a-In–Ga–Zn–O with cation ratio In:Ga:Zn = 1:2:1, Zn atom (bonded to 4 O; 3.73 Å from the defect) at an O vacancy (charge 0; the missing O was bonded to 1 In and 2 Ga; nearest metals Ga at 1.5 Å, Ga at 1.8 Å, In at 2.9 Å, In at 2.9 Å and Zn at 3.2 Å) by r2SCAN (remark: such values missed their lab check; a learned potential made the glass) -> quadrupole coupling C_Q of ⁶⁷Zn 25.5 MHz, field-gradient asymmetry η 0.19
elementary step HCOOH(ad) → COOH(ad) + H(ad) on acac-modified Ru(10-15) (ligand density 1.8 nm⁻²), 1.69 nm² cell, acac: acetylacetonate by rev-vdW-DF2 (remark: this method missed its lab check on clean surfaces' barriers; the saddle is mainly another motion than the bond's breaking) -> activation barrier from the adsorbed reactant 0.21 eV, reverse activation barrier from the separately adsorbed products 0.90 eV
initially clean ZrN(100) with 1.2 nm⁻² of N replaced, each by 3 Cl, reaction N(surface) + 3 HCl(g) → 3 Cl(surface) + NH3(g), cell area 0.84 nm² by RPBE//r2SCAN+rVV10 (remark: not checked against measurements) -> mean reaction energy (from zero up to this coverage) -3.76 eV
amorphous In-Ga-Zn oxide (In:Ga:Zn = 1:1:4), Zn atom (neighbours O at 1.97, 2.01 and 2.01 Å; H at 1.65 Å; nearest metal Zn at 2.57 Å; 1.65 Å from the defect) at an O vacancy holding one H (charge +1; as H on metal; the missing O was bonded to 1 In and 2 Zn; nearest metals Zn at 1.7 Å, Zn at 1.7 Å, Zn at 2.8 Å, In at 3.0 Å and In at 3.3 Å) by HSE06 on r2SCAN geometries (remark: such values missed their lab check; a learned potential made the glass; includes a lasting rearrangement of the glass) -> quadrupole coupling C_Q of ⁶⁷Zn 20.5 MHz, field-gradient asymmetry η 0.46
aqueous reaction Sc(OH)2(H2O)-OSi(OH)3 + F⁻ (Sc–O cleavage, Sc silicate cluster model), 3 extra explicit H2O, [etchant] = 1 M, incoming ligand coordinates to the metal first by ωB97M-V/SMD//B3LYP-D4 (remark: this method missed its lab check; includes the metal's uptake of water; the metal may hold too few waters; forms with a further bridge, which can be much lower, were left out) -> Gibbs energy of the reactant complex relative to the separated reactants (25 °C) -44.1 kJ/mol, Gibbs energy of the first transition state relative to the separated reactants (Sc-F forms, 25 °C) -14.0 kJ/mol, Gibbs energy of the first intermediate relative to the separated reactants (with the bond whole and a new group other than water on the metal, 25 °C) -64.0 kJ/mol, Gibbs energy of the second transition state relative to the separated reactants (2 H transfers, 25 °C) -30.3 kJ/mol, Gibbs energy of the second intermediate relative to the separated reactants (with the bond whole and a new group other than water on the metal, 25 °C) -34.3 kJ/mol, Gibbs energy of the third transition state relative to the separated reactants (Sc-O breaks, 25 °C) -17.3 kJ/mol
am-Ga2O3, hydroxyl's O at interstitial H (charge +1) by HSE06 ΔSCF on r2SCAN geometries (remark: a learned potential made the glass; some sites include a lasting rearrangement of the glass) -> scatter (1σ) of the core-level O 1s binding-energy shift (over 31 sites) 0.35 eV
ZnO, platinum interstitial by HSE06 (remark: a lower state may be missing; this method missed its lab check on levels) -> zero phonon line (hole capture at charge 0) 1.52 eV, relaxation energy (hole capture at charge 0) 0.70 eV, mean phonon energy (hole capture at charge 0) 60 meV, lower bound on the Huang Rhys factor (hole capture at charge 0) 11.8, classical barrier to nonradiative capture (hole capture at charge 0) 0.24 eV, emission peak if radiative (hole capture at charge 0) 0.81 eV
tungsten vacancy close to the a-HfO2/ML-WSe2 interface, 3.2 Å deep in single-layer WSe2 (interface 1), Se-coordinated site, CN = 6 by HSE06+D3(BJ) (remark: one site in one model; a metastable level; the carrier is trapped on other atoms nearby; the defect moves or rebonds away from this site; this method missed its lab check) -> transition level above valence band of amorphous HfO2 (0/-1) 2.86 eV, transition level below conduction band of amorphous HfO2 (0/-1) 2.70 eV
α-Al2O3, sodium atom occupying an aluminum lattice site, total magnetization (μB): 2 for q = +2, 3 for q = +1, metastable minimum for q = +1 by HSE06 (remark: the spin is unsure) -> transition level above valence band (+2/+1) 0.40 eV, transition level below conduction band (+2/+1) 7.71 eV
bare (100)-oriented MgO substrate, etch step SOCl2(g) → Cl (on 1 Mg) + SOCl (on 2 Mg and 1 O), with the surface's Mg-O parted (SOCl2 breaking its S-Cl bond), in-plane cell area of 1.41 nm² by transition-state theory on r2SCAN+rVV10 (remark: not checked against measurements; a lower path may exist) -> log10 of the rate of crossing the barrier in s⁻¹ (from the gas at 1 Torr, per free site, 250 °C) 0.5, log10 of the rate of crossing the barrier in s⁻¹ (from the gas at 1 Torr, per free site, 600 °C) 0.6, log10 of the rate constant of crossing the barrier in s⁻¹ (from the adsorbed state, 25 °C) 0.2, log10 of the rate constant of crossing the barrier in s⁻¹ (from the adsorbed state, 250 °C) 5.4, log10 of the rate constant of crossing the barrier in s⁻¹ (from the adsorbed state, 600 °C) 8.1
bare, unpassivated (-111) surface of the monoclinic polymorph of HfO2, C atom (in C2H5; bonded to 3 H and C) of the adsorbed product of the step GaEt3 → GaEt2* + Et*, adsorbed at a surface density of 0.76 × 10¹⁴ per cm² by r2SCAN ΔSCF on r2SCAN+rVV10 geometries (remark: its lab check passed, but had no case like this; the product may have lower forms) -> core-level C 1s binding energy (from the vacuum level of the adsorbate-free surface, calibrated to one measured line) 289.32 eV
Sn on Zn's site near the interface of amorphous Al2O3 on amorphous InGaZn4O7, 2.7 Å into the amorphous InGaZn4O7 from interface 2, at a site bonded to 4 O by HSE06 (remark: one site in one model; one charge is only metastable; the glass itself may hold the carrier; this method missed its lab check; includes rebonding) -> vertical level above valence band of amorphous InGaZn4O7 (charge +1 to +2) 0.45 eV, relaxation energy after the vertical transition (charge +1 to +2) 2.69 eV, mass-weighted displacement ΔQ between the charge states (+2/+1) 19.3 amu^½ Å
gaseous VO(OEt)3, name: triethoxooxovanadium by binary-encounter-Bethe (BEB) theory on G0W0 levels//ωB97X-D3(BJ) (remark: not checked against measurements) -> total electron-impact ionization cross section at 100 eV 27.6 Å², total electron-impact ionization cross section at 200 eV 22.8 Å², total electron-impact ionization cross section at 500 eV 13.8 Å², total electron-impact ionization cross section at 1000 eV 8.46 Å²
Ti migration along the coincidence-lattice interface of Rh(111) with Si-terminated 3C-SiC(111), 4:3 surface unit cells, twist angle 30°, in-plane strain in SiC of 0.7% and 0.7% by RPBE (remark: the same calculation in r2SCAN missed its lab check; an idealized interface) -> activation energy including any defect formation (along [-101]) 2.97 eV, activation energy including any defect formation (along [1-21]) 2.97 eV, activation energy in the easiest direction minus the bulk's -0.49 eV, activation energy in the easiest direction minus the bulk's, plus the segregation energy -0.60 eV
AlN, molybdenum atom occupying an aluminum lattice site, spin magnetic moments of 0 and 1 μB in charge states +3 and +2, respectively by r2SCAN (remark: such barriers missed their lab check, and real ones can be far lower) -> classical capture barrier from the configuration-coordinate curves (hole capture at charge +2) 0.00 eV, Marcus capture barrier (hole capture at charge +2) 0.00 eV
hexagonal La2O3 in P-3m1, Sr on La's site next to Y on La's site, charge 0, spin 1/2, about C1 symmetry, nucleus: O with 1 Y at 2.42 Å, 1 O at 2.49 Å, 3 La at 2.66 to 2.93 Å and 1 Sr at 2.72 Å, with the most spin by HSE06 (remark: a lower, rearranged state exists) -> principal ¹⁷O hyperfine value (smallest in size) 41.0 MHz, principal ¹⁷O hyperfine value (middle in size) 42.0 MHz, principal ¹⁷O hyperfine value (largest in size) -228 MHz, core-polarization part of the isotropic ¹⁷O hyperfine coupling 78.5 MHz
reaction Si2H6* → 2 SiH3* on Si-terminated CoSi2(111) precovered with 1.3 iPr-amd per nm², 1.49 nm² cell, iPr-amd: N,N'-diisopropylacetamidinate by harmonic transition-state theory on rev-vdW-DF2 (remark: this method missed its lab check on clean surfaces' barriers) -> log10 of the forward rate constant in s⁻¹ (200 °C) 0.2, log10 of the forward rate constant in s⁻¹ (300 °C) 2.1, log10 of the forward rate constant in s⁻¹ (400 °C) 3.4, log10 of the backward rate constant in s⁻¹ (300 °C, per site at unit coverages) -6.9, log10 of the reaction probability per collision from the gas (300 °C, if the layer doesn't block it) -10.5
amorphous In-Ga oxide (In:Ga = 1:5), Ga atom (bonded to 4 O at 1.82 to 1.89 Å) (the highest in coupling of 4 such), defect-free, quenched sample 4 by LAK on r2SCAN geometries (remark: such values missed their lab check; a learned potential made the glass) -> quadrupole coupling C_Q of ⁷¹Ga 16.9 MHz
amorphous GeSe, reaction Ge-Ge + H2S → Ge-SH + H-Ge of one molecule with one Ge-Ge bond, at one 2.6 Å bond picked for a low transition state, with the attacked Ge bonded to 2 Se and 1 Ge, and the leaving Ge to 2 Se and 2 Ge at angles of 103°, 110° and 127° to the bond by transition-state theory on r2SCAN+rVV10 (remark: not checked against measurements; a learned potential made the glass; other bonds change too; includes a lasting rearrangement of the glass; no tunnelling or back reaction) -> log10 of the rate per bond in s⁻¹ (in equilibrium with the gas at 1 bar, 400 °C) -1.7, log10 of the rate per bond in s⁻¹ (in equilibrium with the gas at 1 bar, 900 °C) 1.3
O interstitial near the amorphous HfO2/monolayer MoS2 interface, 5.5 Å from interface 1 in a-HfO2, coordinated by 1 Hf and 1 O in the +1 charge state and by 3 Hf in the -2 charge state by r2SCAN+rVV10 (remark: one site in one model; one charge is only metastable; the glass itself may hold the carrier; the same calculation in HSE06 missed its lab check) -> transition level above valence band of monolayer MoS2 (+1/0) -0.23 eV
bare θ-TaN(0001), ending in Ta, recoil ejection of N from the surface, PKA: N with 6 N–Ta bonds to the surface, depth from topmost atom: 1.47 Å, direction: outward normal, cell: 0.89 nm², temperature: 0 K by RPBE on r2SCAN geometries (remark: not checked against measurements) -> frozen-atom removal energy (to take neutral N far away with every atom frozen) 8.65 eV
gas-phase addition MoO2Br2 + SiH3N(CH3)2 → MoO(N(CH3)2)(SiH3O)Br2 by transition-state theory with Eckart tunneling on ωB97M-V//ωB97X-D3(BJ) (remark: not checked against measurements; may be far slower at low pressure) -> log10 of the rate constant in cm³ molecule⁻¹ s⁻¹ (100 °C, high-pressure limit) -19.6, log10 of the rate constant in cm³ molecule⁻¹ s⁻¹ (200 °C, high-pressure limit) -19.0, log10 of the rate constant in cm³ molecule⁻¹ s⁻¹ (300 °C, high-pressure limit) -18.5, log10 of the rate constant in cm³ molecule⁻¹ s⁻¹ (400 °C, high-pressure limit) -18.2
the reaction CHCHCCHCHCHO* → CHCHCCHCHCO* + H* on Rh(100) by optB88-vdW//rev-vdW-DF2 (remark: not checked against measurements) -> reaction energy (each species adsorbed separately) -0.42 eV
pristine (010) facet of Pnma NiSi (smallest lattice constant b), Cl atom (bonded to Ge, and to Si of the surface) of intact adsorbed GeCl4, adsorbed at a surface density of 0.89 × 10¹⁴ per cm² by PBEsol ΔSCF on r2SCAN+rVV10 geometries (remark: its lab check passed, but had no case like this; the thin slab distorts; the surface is metastable, as it has a lower form; partly dissociated, with a bond stretched by over 18%; at best metastable, as a reacted form is lower) -> core-level Cl 2p3/2 binding energy (from the Fermi level, calibrated to one measured line) 199.11 eV